| Crystal | Space group | Case | Method | Remark | Result | observed |
|---|---|---|---|---|---|---|
| monoclinic Cd3S2Te | C2/m | - | r2SCAN meta-GGA | - | DOS near EF (about ±0.4 eV) 0.100 states/eV per atom | - |
| monoclinic Ti2GeO6 | C2 | - | SevenNet-l3i5+D3(BJ) (machine-learned potential) | - | VRH shear modulus G 12.33 GPa; E_VRH 28.95 GPa; highest Gamma-point phonon wavenumber of the calculated cell 939.8 cm^-1; Voigt-Reuss-Hill Poisson ratio ν_VRH 0.174; longitudinal sound speed in the polycrystalline material 3.248 km s⁻¹; speed of sound (shear waves, polycrystal) 2.040 km s⁻¹ | - |
| hexagonal NbWSe2Te2 | P-6m2 | - | vdW-DF-C09 | doubtful | DOS near EF (about ±0.4 eV) 0.478 states/eV per atom | - |
| Ga2SeS | P-6m2 | - | HSE06 hybrid DFT | - | calculated maximum bandgap in the neighbourhood of the Fermi energy 2.098 eV; calculated gap between the highest occupied and lowest unoccupied levels 2.098 eV | - |
| copper (Cu) | - | slab cut parallel to the (111) plane, ≈8 Å thick, Cu → Al substitution at the outermost Cu sites | r2SCAN meta-GGA | - | WF 4.0 eV | - |
| monoclinic calcium diantimonide (CaSb2) | P2_1/m | (010) face, slab thickness = 8.6 Å | PW91 | doubtful | DOS near EF (about ±0.2 eV) 0.485 states/eV per atom | - |
| monoclinic ordered Ti1.5Zr1.5N2 | Cm | - | PW91 | - | E_form -1.5 eV atom⁻¹ | - |
| orthorhombic K3AuGe4 | Pmmn | - | r2SCAN meta-GGA | - | calculated energy gap 0.9 eV | - |
| galena (lead sulphide) | Fm-3m | (110) face, slab thickness = 12.5 Å | DFT (PBEsol) | - | average nearest-neighbour interatomic distance 2.758 angstrom; extent of the slab's atomic coordinates along the surface normal 10.44 angstrom; minimum distance between any two atoms 2.740 angstrom | - |
| hexagonal InVC2 | P6_3mc | - | DFT (PBEsol) | - | VRH shear modulus G 46.16 GPa; E_VRH 125.3 GPa; elastic stiffness c11 228.8 GPa; elastic stiffness c12 133.4 GPa; elastic stiffness c13 92.69 GPa | - |
| MoSeTe | - | isolated sheet | DFT (PBEsol) | - | lattice constant a 3.380 angstrom; thickness d from the bottommost to the topmost atom 3.474 angstrom | - |
| monoclinic HfGeSiN4 | Cc | - | DFT (PBEsol) | - | density 6.985 g/cm^3; average nearest-neighbour interatomic distance 1.796 angstrom; lattice constant a 7.079 angstrom; lattice parameter b 10.14 angstrom; unit-cell parameter c 5.651 angstrom; conventional unit-cell parameter β 128.2 deg | - |
| E-phase TiNiSi | - | (100) face, slab thickness = 6.2 Å | DFT (PBEsol) | - | DOS near EF (about ±0.2 eV) 0.815 states/eV per atom | - |
| tetragonal LaSi2NbO8 | I-4m2 | In replacing Si (InSi) (site 2 of 2), 1 of 8 replaced | r2SCAN meta-GGA | - | lattice constant a 6.881 angstrom; unit-cell parameter c 6.166 angstrom; average distance from the impurity site to the 4 nearest atoms 2.026 angstrom; atomic volume change ΔΩ/Ω0 2.589 % | - |
| tetragonal ZrGa3 | I4/mmm | (100) face, slab thickness = 7.8 Å | DFT (PBE) | - | WF 4.2 eV | - |
| orthorhombic PtNiSi2 | Pmc2_1 | (010) face, slab thickness = 22.9 Å | r2SCAN meta-GGA | - | WF 4.7 eV | - |
| α-elemental tin | - | - | DFT (PBE) | - | DOS near EF (about ±0.4 eV) 0.106 states/eV per atom; highest Gamma-point phonon wavenumber of the calculated cell 172.9 cm^-1 | - |
| trigonal Cs2CoNiCl6 | P-3m1 | neutral Cs interstitial (Cs_i), supercell of 30 atoms | DFT (PBEsol) | - | net spin magnetic moment per cell 14 Bohr magnetons; largest on-site spin moment 2.412 Bohr magnetons | - |
| monoclinic BiInSe3 | C2/m | isolated sheet, 1-layer-thick film | DFT-LDA | - | electron affinity (EA) 5.3 eV | - |
| m-hafnium dioxide | - | (010) face, slab thickness = 10.3 Å | DFT (PBE) | - | ionization potential 3.6 eV | - |
| rhombohedral dititanium trioxide (Ti2O3) | R-3c | (0001) face, slab thickness = 11.5 Å | PBEsol+D3(BJ) | - | DOS near EF (about ±0.2 eV) 0.859 states/eV per atom | - |
| wurtzite ZnS | P63mc | (10-10) surface, 13.1 Å film | DFT (PBEsol) | - | electron affinity (EA) 3.7 eV | ZnS (phase not stated): electron affinity = 3.9 eV (300 K) |
| monoclinic ordered Hf0.5Ti0.5Si | P2_1/m | - | DFT (PBE) | - | DOS near EF (about ±0.2 eV) 0.267 states/eV per atom | - |
| beta-tritin tetranitride | P6_3/m | - | r2SCAN meta-GGA | - | electron effective mass m* 0.11 m_0 | - |